GGA-PBEsol predicts that a neutral yttrium vacancy in YRuIrSi$_{2}$ in I$\bar{4}$m2, No. 119 (25-atom supercell) has a density of states within about 0.4 eV of the Fermi level of 0.417 states/eV per atom.

HSE06 hybrid DFT predicts that Mg$_{2}$IrZn$_{2}$ in C2/c, No. 15 (remark: doubtful: it includes the strain energy of another functional's geometry) has a formation energy of -0.3 eV per atom.

r2SCAN meta-GGA gives CoNi$_{3}$Al$_{3}$(100) in Imm2, No. 44 (t$_{film}$ = 5.3 Å) a surface energy of 2.0 J/m².

PET-OMat-S (machine-learned potential) predicts that substitutional antimony on the sulfur site in arsenic(II) sulfide in C2/m, No. 12 (site fraction 1/24) (remark: doubtful: it includes the strain energy of another functional's geometry) has a substitution energy of 0.7 eV.